Computed values

trigonal Y2RhPt3In2 (space group P3m1) by r2SCAN meta-GGA → yttrium 4d density of states at the Fermi energy per eV per yttrium atom 0.50, rhodium 4d density of states at the Fermi energy per eV per rhodium atom 0.39, platinum 5d density of states at the Fermi energy per eV per platinum atom 0.16, indium 5s density of states at the Fermi energy per eV per indium atom 0.052, indium 5p density of states at the Fermi energy per eV per indium atom 0.42
monoclinic CePd2Sn2 (space group P21/m) by r2SCAN meta-GGA → cerium 5d density of states at the Fermi energy per eV per cerium atom 0.74, cerium 4f density of states at the Fermi energy per eV per cerium atom 0.53, palladium 4d density of states at the Fermi energy per eV per palladium atom 0.24, tin 5s density of states at the Fermi energy per eV per tin atom 0.052, tin 5p density of states at the Fermi energy per eV per tin atom 0.43
orthorhombic MgIrP (space group Pnma) by r2SCAN meta-GGA → iridium 5d density of states at the Fermi energy per eV per iridium atom 0.35, phosphorus 3p density of states at the Fermi energy per eV per phosphorus atom 0.26
orthorhombic La3Ru3Ga (space group Cmcm) by r2SCAN meta-GGA → lanthanum 5d density of states at the Fermi energy per eV per lanthanum atom 0.42, lanthanum 4f density of states at the Fermi energy per eV per lanthanum atom 0.050, ruthenium 4d density of states at the Fermi energy per eV per ruthenium atom 0.64, gallium 4s density of states at the Fermi energy per eV per gallium atom 0.059, gallium 4p density of states at the Fermi energy per eV per gallium atom 0.36
tetragonal MgVZn6 (space group P4/mmm) by r2SCAN meta-GGA → vanadium 3d density of states at the Fermi energy per eV per vanadium atom 0.86, zinc 3d density of states at the Fermi energy per eV per zinc atom 0.007
cubic La3Rh4Pb13 (space group Pm-3n) by r2SCAN meta-GGA → lanthanum 5d density of states at the Fermi energy per eV per lanthanum atom 0.36, lanthanum 4f density of states at the Fermi energy per eV per lanthanum atom 0.087, rhodium 4d density of states at the Fermi energy per eV per rhodium atom 0.36, lead 6s density of states at the Fermi energy per eV per lead atom 0.060, lead 6p density of states at the Fermi energy per eV per lead atom 0.27
monoclinic CaZnF5 (space group C2/c) by r2SCAN meta-GGA → calcium 3d density of states at the Fermi energy per eV per calcium atom 0.026, zinc 3d density of states at the Fermi energy per eV per zinc atom 0.44, fluorine 2p density of states at the Fermi energy per eV per fluorine atom 0.23
orthorhombic AgBi2RuO8 (space group Cmmm) by r2SCAN meta-GGA → silver 4d density of states at the Fermi energy per eV per silver atom 0.26, bismuth 6s density of states at the Fermi energy per eV per bismuth atom 0.11, bismuth 6p density of states at the Fermi energy per eV per bismuth atom 0.014, ruthenium 4d density of states at the Fermi energy per eV per ruthenium atom 0.25, oxygen 2p density of states at the Fermi energy per eV per oxygen atom 0.12
tetragonal Y2Zr2GaSb (space group I4mm) by r2SCAN meta-GGA → yttrium 4d density of states at the Fermi energy per eV per yttrium atom 0.89, zirconium 4d density of states at the Fermi energy per eV per zirconium atom 1.18, gallium 4s density of states at the Fermi energy per eV per gallium atom 0.017, gallium 4p density of states at the Fermi energy per eV per gallium atom 0.39, antimony 5s density of states at the Fermi energy per eV per antimony atom 0.013, antimony 5p density of states at the Fermi energy per eV per antimony atom 0.16
monoclinic Pd8Ag2Bi (space group C2/m) by r2SCAN meta-GGA → palladium 4d density of states at the Fermi energy per eV per palladium atom 0.43, silver 4d density of states at the Fermi energy per eV per silver atom 0.057, bismuth 6s density of states at the Fermi energy per eV per bismuth atom 0.088, bismuth 6p density of states at the Fermi energy per eV per bismuth atom 0.38
rhombohedral Cs3Np3SnSe8 (space group R-3m) by r²SCAN+rVV10 → neptunium 6d density of states at the Fermi energy per eV per neptunium atom 0.14, neptunium 5f density of states at the Fermi energy per eV per neptunium atom 0.58, tin 5s density of states at the Fermi energy per eV per tin atom 0.58, tin 5p density of states at the Fermi energy per eV per tin atom 0.021, selenium 4p density of states at the Fermi energy per eV per selenium atom 0.22
orthorhombic La4InSnO (space group Cmcm) by r2SCAN meta-GGA → lanthanum 5d density of states at the Fermi energy per eV per lanthanum atom 1.08, lanthanum 4f density of states at the Fermi energy per eV per lanthanum atom 0.11, indium 5s density of states at the Fermi energy per eV per indium atom 0.020, indium 5p density of states at the Fermi energy per eV per indium atom 0.48, tin 5s density of states at the Fermi energy per eV per tin atom 0.008, tin 5p density of states at the Fermi energy per eV per tin atom 0.17
Ba5Zn3 (space group P4/mmm) by r²SCAN+rVV10 → barium 5d density of states at the Fermi energy per eV per barium atom 1.16, zinc 3d density of states at the Fermi energy per eV per zinc atom 0.008
orthorhombic Nb3Ru (space group Cmcm) by r2SCAN meta-GGA → niobium 4d density of states at the Fermi energy per eV per niobium atom 0.53, ruthenium 4d density of states at the Fermi energy per eV per ruthenium atom 0.44
hexagonal Sc3Sn (space group P63/mmc) by r2SCAN meta-GGA → scandium 3d density of states at the Fermi energy per eV per scandium atom 0.55, tin 5s density of states at the Fermi energy per eV per tin atom 0.003, tin 5p density of states at the Fermi energy per eV per tin atom 0.11
Ga4Al (space group P4/mmm) by r2SCAN meta-GGA → gallium 4s density of states at the Fermi energy per eV per gallium atom 0.076, gallium 4p density of states at the Fermi energy per eV per gallium atom 0.33, aluminum 3p density of states at the Fermi energy per eV per aluminum atom 0.17